Computed values

PBEsol+SOC run on YHfIrZn [F-43m, no. 216] finished: E_form = -0.51 eV/atom
DFT-PBEsol run on Na₂BaSnBr₆ [R3, no. 146] finished: E_form = -1.62 eV/atom
vdW-DF-C09 run on La₂GeCN₄F₂ [C2/m, no. 12] finished: E_form = -1.58 eV/atom
DFT (r2SCAN) run on ZrOsIrAl [F-43m, no. 216] finished: E_form = -0.86 eV/atom